CH3CHNCH3* on Al/Sc-terminated Al3Sc(111) was studied in RPBE//rev-vdW-DF2 (remark: the same calculation in rev-vdW-DF2 missed its lab check), where its adsorption energy (negative if bound) equals -0.61 eV and its formation energy (against CH4(g), NH3(g) and H2(g)) equals 3.19 eV.

Within r2SCAN+rVV10, HF/Si(100)-(2×1)-F (one F bonded to each dimer atom) (molecularly adsorbed at 0.85 per nm²) (remark: not checked against measurements) is found to have an adsorption energy (negative if bound) of -0.42 eV.

Within HSE06-D3//r2SCAN+rVV10, MeOH adsorbed on amorphous SiO2 with 4.1 OH per nm² (coverage 0.69 per nm², intact) (remark: the same calculation in r2SCAN+rVV10 missed its lab check; one small patch, and a learned potential made the glass; the surface is metastable, as it has a lower form) is found to have an adsorption energy (negative if bound) of -0.89 eV.

Within RPBE-D3//r2SCAN+rVV10, AlMe2Cl adsorbed on fluorinated bixbyite In2O3(111), with 10.1 F per nm² (molecularly adsorbed at 0.56 per nm²) (remark: not checked against measurements; one of several forms of this termination; counts from the monomer, though the vapour can be largely dimers; a bond of the surface opens) is found to have an adsorption energy (negative if bound) of -1.90 eV.

cyclic C(CH(CH3)2)CH2CH2C(CH3)CHCH adsorbed on Ru(10-15) was studied in rev-vdW-DF2 (remark: this method missed its lab check), where its adsorption energy (negative if bound) equals -3.27 eV and its formation energy (against CH4(g) and H2(g)) equals 5.40 eV.

Within r2SCAN+rVV10 in VASP, the AlCl3/β-Si3N4(0001) adsorption system, bare surface (molecularly adsorbed at 0.67 per nm²) (remark: not checked against measurements; counts from the monomer, though the vapour can be largely dimers; the surface is metastable, as it has a lower form; at best metastable, as a reacted form is lower in r2SCAN+rVV10) is found to have an adsorption energy (negative if bound) of -4.25 eV.

Within RPBE-D3//r2SCAN+rVV10, O2/Ge(100)-(2×1)-Cl (one Cl bonded to each dimer atom) (molecularly adsorbed at 0.78 per nm²) (remark: not checked against measurements; distant slab atoms move, so it may depend on the cell's size; at best metastable, as a reacted form is lower in r2SCAN+rVV10; a bond of the surface opens) is found to have an adsorption energy (negative if bound) of 0.05 eV.

Within r2SCAN+rVV10, NH3 adsorbed on hydroxylated α-Al2O3(0001) with 15.3 × 10¹⁴ bridging OH per cm² (molecularly adsorbed at 0.73 per nm²) (remark: not checked against measurements) is found to have an adsorption energy (negative if bound) of -0.54 eV.

tBuNH2 adsorbed on Si0.5Ge0.5(100)-(2×1), with one H on each dimer atom (molecularly adsorbed at 0.82 per nm²) was studied in ωB97M-V//r2SCAN+rVV10 (remark: not checked against measurements; one random arrangement of the alloy), where its adsorption energy (negative if bound) equals -0.42 eV.

Within HSE06-D3//r2SCAN+rVV10, the AsH3/β-Ga2O3(010) adsorption system, bare surface (molecularly adsorbed at 0.73 per nm²) (remark: not checked against measurements; the surface is metastable, as it has a lower form; at best metastable, as a reacted form is lower in r2SCAN+rVV10) is found to have an adsorption energy (negative if bound) of -1.12 eV.

Within r2SCAN+rVV10 in VASP, SiH4 on clean IrO2(110) (molecularly adsorbed at 0.83 per nm²) (remark: this method missed its lab check; the thin slab distorts; at best metastable, as a reacted form is lower in r2SCAN+rVV10) is found to have an adsorption energy (negative if bound) of -1.63 eV.

octafluorocyclobutane adsorbed on a free monolayer of WSe2 (coverage 0.66 per nm², intact) was studied in HSE06-D3//r2SCAN+rVV10 (remark: not checked against measurements), where its adsorption energy (negative if bound) equals -0.36 eV.

adsorbed CH4 on the hydroxylated (-111) surface of monoclinic HfO2, with 2.3 terminal and 2.3 bridging OH groups per nm² (molecularly adsorbed at 0.76 per nm²) was studied in HSE06-D3//r2SCAN+rVV10 (remark: not checked against measurements), where its adsorption energy (negative if bound) equals -0.31 eV.

Within rev-vdW-DF2//r2SCAN+rVV10, NH3 on the rutile SnO2(110) facet, hydroxylated with 4.7 terminal and 4.7 bridging OH per nm² (molecularly adsorbed at 0.78 per nm²) (remark: not checked against measurements; depends on the slab's thickness; at best metastable, as a reacted form is lower in r2SCAN+rVV10) is found to have an adsorption energy (negative if bound) of -0.58 eV.

Within ωB97M-V//r2SCAN+rVV10, AlMe3 adsorbed on GaN(10-10), with one NH2 on each top Ga and one H on each top N (molecularly adsorbed at 1.01 per nm²) (remark: not checked against measurements; counts from the monomer, though the vapour can be largely dimers) is found to have an adsorption energy (negative if bound) of -1.57 eV.

MoF4 on B-precovered Mo(110) (23.2 B/nm²) (lateral cell area: 1.12 nm²) was studied in RPBE//rev-vdW-DF2 (remark: the same calculation in rev-vdW-DF2 missed its lab check on clean surfaces; an adsorbed state may be short-lived; a ligand has nearly left the adsorbed molecule), where its adsorption energy (negative if bound) equals -2.08 eV and its change in adsorption energy from the clean surface (positive if weaker) equals 0.69 eV.

SiCl3CH3 adsorbate on TaSi2(10-12), Si-terminated was studied in optB88-vdW//rev-vdW-DF2 (remark: the same calculation in rev-vdW-DF2 missed its lab check), where its adsorption energy (negative if bound) equals -0.54 eV and its formation energy (against CH4(g), SiH4(g), HCl(g) and H2(g)) equals -3.00 eV.

Within rev-vdW-DF2//r2SCAN+rVV10, pyridine adsorbed on hydroxylated wurtzite ZnO(10-10), with 3.0 terminal OH, 3.0 bridging OH and 3.0 H2O per nm² (molecularly adsorbed at 0.75 per nm²) (remark: not checked against measurements) is found to have an adsorption energy (negative if bound) of -0.57 eV.

TiCl4/OH:4H-SiC(0001), with each top-layer Si bonded to a single OH (molecularly adsorbed at 1.02 per nm²) was studied in RPA+rSE@PBEsol//r2SCAN+rVV10 (remark: not checked against measurements; an idealized termination), where its adsorption energy (negative if bound) equals -0.37 eV.

Within ωB97M-V//r2SCAN+rVV10, TiCl4 on NH2/H-terminated AlN(10-10), one NH2 per top Al and one H per top N (molecularly adsorbed at 1.08 per nm²) (remark: not checked against measurements) is found to have an adsorption energy (negative if bound) of -1.80 eV.

IrCl(CO)3 adsorbed on Ir(111) was studied in rev-vdW-DF2 (remark: this method missed its lab check), where its adsorption energy (negative if bound) equals -3.33 eV and its formation energy (against Ir(s), CH4(g), H2O(g), HCl(g) and H2(g)) equals 2.99 eV.

RhCl3 adsorbed on Si-terminated MnP-type RhSi(011) (axes b < a < c) precovered with 3.8 N(CH3)2 per nm² (lateral cell area: 1.58 nm²) was studied in optB88-vdW//rev-vdW-DF2 (remark: the same calculation in rev-vdW-DF2 missed its lab check on clean surfaces; the layer rearranges into a higher form than its reference, and a lower one may exist; an adsorbed state may be short-lived; it may split as it lands), where its adsorption energy (negative if bound) equals -4.52 eV and its change in adsorption energy from the clean surface (positive if weaker) equals 0.32 eV.

Within rev-vdW-DF2, Rh(acac)(CO)2 adsorbed on Rh(111) (acac: acetylacetonate) (remark: this method missed its lab check) is found to have an adsorption energy (negative if bound) of -3.27 eV and a formation energy (against Rh(s), CH4(g), H2O(g) and H2(g)) of 6.46 eV.

Within rev-vdW-DF2//r2SCAN+rVV10, B2H6 on clean anatase TiO2(101) (molecularly adsorbed at 0.86 per nm²) (remark: not checked against measurements) is found to have an adsorption energy (negative if bound) of -0.37 eV.